Simulation summary

Q: What does r2SCAN give for Ga3CuAs2Te2 (#115) (remark: without LO-TO splitting)?
A: The highest phonon wavenumber at q = 0 (without LO–TO splitting) is 258 1/cm.

Task: estimate the r2SCANh result for LiGeN (#186).
Answer: calculated energy band gap 2.4 eV

Q: What does r2SCAN give for Sn5S2Se2Te (R3m)?
A: The volume is 28 Å^3/atom.

Task: estimate the HSE06 result for Al2Co (#63) (remark: without LO-TO splitting).
Answer: highest phonon wavenumber at q = 0 (without LO–TO splitting) 476 1/cm